Within DD-PBE0 on HSE06 geometries, interstitial Pt in diamond cubic Si [Fd-3m] (charge +1, spin 1/2, about C2h symmetry, nucleus: Si with 4 Si at 2.36 to 2.37 Å, 5.96 Å from the atom with the most spin, mean of 4 alike) (remark: probably depends on the cell's size) is found to have a Voronoi spin population of the atom of 0.012 electrons.
Within PBEsol on HSE06 geometries, a vacancy of C in 3C-SiC [F-43m] (3C polytype, charge +1, spin 1/2, about Cs symmetry, nucleus: Si with 3 C at 1.86 to 1.90 Å, with the most spin) (remark: not a gapped ground state in this method) is found to have a Voronoi spin population of the atom of 0.074 electrons.
The F–F complex (F_O–F_i) in monoclinic HfO2 (charge -1, spin 1/2, on the O site with 3 Hf at a mean 2.08 Å, about C1 symmetry, nucleus: F with 3 Hf at 2.19 to 2.65 Å, 1 F at 2.23 Å and 3 O at 2.35 to 2.47 Å, part of the defect, 2.65 Å from the atom with the most spin) was studied in PBEsol on HSE06 geometries, where its Voronoi spin population of the atom equals 0.006 electrons.